Relaxed structures from a DFT study of interstitial H in amorphous InGaZnO4 of low density (5.53 g/cm³)

They can include metastable forms and reference structures, such as a clean host or a free molecule. Learned potentials proposed many of the starting structures, and made any amorphous part.

A periodic cell (Ga24HIn24O96Zn24, charge +1), relaxed in r2SCAN:
169
Lattice="13.1425 0 0 0 13.1425 0 0 0 13.1425" pbc="T T T"
O 3.691 0.081 0.107
Zn 5.396 4.375 0.096
Zn 10.292 6.572 0.204
O 11.322 1.267 0.342
Zn 7.577 2.081 0.284
O 11.965 7.513 0.353
O 5.35 10.752 0.375
O 11.214 4.642 0.621
O 3.596 5.088 0.598
Ga 6.574 12.103 0.92
Ga 8.422 9.688 1.036
In 11.73 9.702 0.966
O 4.161 7.858 1.133
Ga 2.34 8.322 1.059
O 7.055 8.382 1.191
Zn 2.334 3.638 1.29
In 12.965 5.776 1.317
O 2.581 10.136 1.275
O 0.906 13.048 1.345
O 6.223 5.445 1.46
Ga 5.394 9.228 1.476
Ga 12.284 0.404 1.613
O 7.972 11.291 1.657
In 9.466 4.125 1.817
O 9.112 6.211 1.813
O 9.971 9.12 1.817
O 11.547 11.83 1.793
Ga 4.507 6.149 1.937
Zn 3.852 0.587 1.958
O 8.174 2.361 2.133
Ga 7.307 6.775 2.172
O 5.823 0.038 2.287
O 3.545 2.422 2.28
O 1.407 7.247 2.279
In 1.43 11.338 2.46
O 0.928 4.321 2.554
O 13.078 9.683 2.573
O 12.193 1.583 3.043
O 11.964 6.786 3.076
O 5.571 9.878 3.183
O 3.61 5.149 3.349
In 10.016 7.766 3.337
O 5.404 6.999 3.389
Ga 0.203 8.044 3.449
O 3.24 12.384 3.362
In 6.915 1.539 3.531
O 10.349 3.941 3.674
Ga 3.937 3.342 3.768
O 7.957 7.487 3.788
In 11.587 11.289 3.784
In 5.266 11.756 3.911
In 10.403 1.883 4.093
Ga 1.629 5.179 4.098
In 0.126 2.812 4.295
O 0.492 11.859 4.258
O 5.599 2.992 4.408
O 10.685 9.583 4.438
Zn 11.423 5.381 4.515
Zn 6.254 8.555 4.465
Ga 4.135 6.535 4.73
O 2.332 3.441 4.809
O 10.83 12.957 4.841
O 6.117 0.231 4.957
O 8.575 1.516 4.994
O 0.008 4.748 5.05
O 2.29 6.597 5.026
In 2.206 12.895 5.13
O 10.324 6.828 5.312
O 0.194 8.327 5.257
Zn 8.371 6.581 5.533
O 4.53 8.172 5.585
O 0.89 1.298 5.78
O 11.585 2.39 5.821
O 5.319 10.876 5.827
H 12.956 11.403 5.793
Zn 9.127 12.843 5.793
O 3.584 1.3 5.952
Zn 6.054 4.17 5.99
In 11.422 8.549 6.034
O 7.98 11.423 5.991
O 4.857 5.571 6.143
Ga 5.387 1.305 6.258
O 7.942 4.851 6.293
O 7.277 8.065 6.274
Ga 2.269 2.483 6.423
Zn 8.374 2.827 6.394
Zn 1.459 7.462 6.519
O 2.602 11.506 6.516
In 12.076 0.46 6.625
In 3.754 9.79 6.588
O 12.565 11.47 6.705
Zn 8.079 9.685 6.879
O 6.493 2.561 6.998
Ga 6.457 11.762 6.961
In 5.626 7.188 7.252
O 9.915 9.438 7.387
Zn 11.582 3.301 7.52
O 1.992 9.104 7.578
Zn 1.108 10.846 7.571
O 10.108 13.019 7.584
O 5.541 0.051 7.677
O 9.542 3.153 7.938
O 2.159 3.243 8.003
O 11.954 8.041 7.971
Zn 10.594 11.2 8.078
O 1.441 6.652 8.314
O 4.697 8.756 8.284
In 8.232 4.97 8.397
O 7.049 10.687 8.377
O 12.172 1.45 8.532
O 12.416 4.633 8.509
Zn 1.23 4.785 8.719
Ga 10.244 8.105 8.69
O 6.56 6.165 8.763
O 9.843 6.285 8.778
In 9.694 1.374 9.059
Ga 0.14 7.64 9.127
O 1.211 11.917 9.118
Ga 5.931 0.897 9.263
O 5.029 2.54 9.546
In 2.853 8.681 9.546
O 7.7 0.778 9.651
Zn 3.081 2.735 9.662
Ga 11.315 5.457 9.69
In 5.804 9.867 9.734
O 11.421 10.781 9.697
Ga 0.108 1.253 10.017
In 3.015 12.332 10.031
O 7.681 4.021 10.228
O 9.51 8.824 10.154
O 0.841 8.98 10.2
O 1.999 1.201 10.318
O 3.9 10.407 10.27
Zn 5.597 6.685 10.389
O 2.206 4.336 10.521
O 12.29 6.817 10.453
O 3.721 7.12 10.486
O 4.902 13.098 10.489
Ga 5.951 3.597 10.701
In 0.157 11.019 10.709
O 10.417 4.42 10.863
O 6.579 8.335 10.877
O 12.761 2.788 11.026
O 9.983 1.456 11.079
Ga 10.308 10.263 11.165
Zn 8.316 0.047 11.335
O 12.873 13.1 11.333
O 5.234 5.1 11.421
Ga 8.296 8.125 11.399
Ga 8.741 4.72 11.546
O 9.661 11.902 11.664
Ga 1.024 3.644 11.789
O 1.998 11.646 11.823
In 2.813 5.993 11.937
Zn 13.099 7.896 11.932
Zn 11.043 0.007 12.006
O 8.794 6.479 12.05
O 11.998 9.983 12.111
Zn 5.121 0.853 12.211
In 11.034 2.97 12.289
O 5.917 2.675 12.403
O 9.029 9.412 12.472
In 1.622 0.471 12.582
O 1.797 7.805 12.558
O 7.012 0.26 12.792
O 0.907 5.195 12.752
O 1.75 2.485 12.998
O 8.836 3.531 12.96
Zn 3.516 11.166 12.96

A periodic cell (Ga24HIn24O96Zn24, charge +1), relaxed in HSE06:
169
Lattice="13.1425 0 0 0 13.1425 0 0 0 13.1425" pbc="T T T"
O 3.682 0.093 0.122
Zn 5.386 4.405 0.074
Zn 10.295 6.552 0.21
O 11.325 1.265 0.339
Zn 7.562 2.096 0.292
O 11.965 7.506 0.354
O 5.348 10.762 0.401
O 11.216 4.628 0.629
O 3.591 5.117 0.58
Ga 6.575 12.108 0.94
Ga 8.423 9.69 1.03
In 11.727 9.696 0.976
Ga 2.33 8.33 1.072
O 4.151 7.885 1.161
O 7.054 8.393 1.2
Zn 2.339 3.642 1.276
In 12.966 5.773 1.307
O 2.554 10.145 1.296
O 0.884 13.041 1.339
O 6.21 5.469 1.447
Ga 5.398 9.239 1.495
Ga 12.269 0.407 1.622
O 7.986 11.295 1.64
In 9.47 4.113 1.816
O 9.105 6.188 1.808
O 9.969 9.107 1.806
O 11.543 11.832 1.821
Ga 4.504 6.166 1.932
Zn 3.858 0.595 1.975
O 8.143 2.385 2.136
Ga 7.314 6.774 2.154
O 5.828 0.038 2.305
O 3.553 2.434 2.267
O 1.391 7.257 2.281
O 0.934 4.335 2.533
In 1.408 11.348 2.466
O 13.072 9.683 2.564
O 12.189 1.585 3.056
O 11.948 6.79 3.061
O 5.591 9.906 3.192
O 3.609 5.158 3.335
In 10.011 7.77 3.332
O 5.395 7.005 3.39
Ga 0.182 8.047 3.44
O 3.234 12.391 3.374
In 6.918 1.551 3.54
Ga 3.944 3.359 3.745
O 10.342 3.923 3.667
O 7.964 7.472 3.771
In 11.582 11.296 3.8
In 5.256 11.769 3.926
In 10.419 1.887 4.128
Ga 1.633 5.172 4.082
In 0.135 2.8 4.299
O 0.485 11.854 4.258
O 5.604 3.011 4.378
O 10.704 9.578 4.434
Zn 11.423 5.374 4.486
Zn 6.252 8.549 4.452
Ga 4.129 6.544 4.725
O 2.34 3.433 4.79
O 10.835 12.955 4.86
O 6.116 0.244 4.95
O 8.585 1.522 4.994
O 0.009 4.731 5.014
O 2.289 6.581 5.021
In 2.201 12.889 5.133
O 0.174 8.305 5.248
O 10.323 6.827 5.294
Zn 8.372 6.578 5.522
O 4.525 8.18 5.579
O 0.904 1.301 5.763
O 11.602 2.383 5.834
O 5.298 10.903 5.841
H 12.968 11.432 5.799
Zn 9.129 12.847 5.807
O 3.586 1.285 5.963
Zn 6.053 4.174 5.966
In 11.413 8.526 6.026
O 7.977 11.431 6.014
O 4.869 5.587 6.128
Ga 5.386 1.29 6.267
O 7.943 4.854 6.308
O 7.279 8.068 6.258
Ga 2.283 2.482 6.407
Zn 8.36 2.829 6.403
Zn 1.456 7.458 6.508
O 2.593 11.478 6.479
In 12.078 0.464 6.638
In 3.758 9.783 6.589
O 12.587 11.502 6.71
Zn 8.088 9.684 6.883
O 6.476 2.566 6.975
Ga 6.454 11.748 6.977
In 5.637 7.188 7.23
O 9.924 9.432 7.39
Zn 11.575 3.266 7.564
O 2.006 9.096 7.575
Zn 1.125 10.847 7.574
O 10.116 13.021 7.609
O 5.564 0.052 7.685
O 9.529 3.13 7.952
O 2.182 3.256 7.978
O 11.955 8.043 7.961
Zn 10.613 11.197 8.094
O 1.425 6.652 8.305
O 4.698 8.728 8.272
In 8.229 4.986 8.399
O 7.032 10.664 8.38
O 12.211 1.441 8.526
O 12.412 4.625 8.521
Zn 1.231 4.783 8.704
O 6.561 6.175 8.743
Ga 10.257 8.104 8.696
O 9.845 6.284 8.777
In 9.649 1.362 9.068
Ga 0.139 7.647 9.12
O 1.236 11.885 9.139
Ga 5.92 0.885 9.28
In 2.853 8.677 9.534
O 5.039 2.532 9.556
Zn 3.08 2.739 9.647
O 7.686 0.764 9.675
Ga 11.317 5.46 9.692
In 5.795 9.831 9.72
O 11.44 10.759 9.709
Ga 0.117 1.25 10.024
In 3.015 12.322 10.059
O 7.69 4.041 10.224
O 9.527 8.817 10.161
O 0.851 8.974 10.197
O 3.903 10.403 10.213
O 2.001 1.198 10.313
Zn 5.583 6.683 10.371
O 12.28 6.832 10.439
O 2.199 4.336 10.519
O 3.704 7.13 10.498
O 4.885 13.103 10.5
Ga 5.966 3.592 10.698
In 0.167 11.01 10.718
O 10.433 4.43 10.88
O 6.589 8.329 10.863
O 12.761 2.773 11.043
O 9.988 1.456 11.068
Ga 10.319 10.256 11.173
O 12.886 13.089 11.329
Zn 8.307 0.024 11.357
O 5.245 5.095 11.396
Ga 8.301 8.124 11.394
Ga 8.754 4.72 11.549
O 9.676 11.9 11.639
Ga 1.027 3.639 11.784
O 2.007 11.652 11.836
In 2.787 6.004 11.934
Zn 13.093 7.89 11.933
Zn 11.051 0.014 11.992
O 8.8 6.48 12.043
O 12.002 9.993 12.133
Zn 5.118 0.858 12.222
In 11.033 2.964 12.288
O 5.918 2.686 12.402
O 9.018 9.418 12.464
In 1.618 0.471 12.591
O 1.786 7.8 12.578
O 0.898 5.191 12.741
O 7.005 0.261 12.808
O 1.75 2.48 12.988
O 8.847 3.53 12.959
Zn 3.506 11.188 13.016
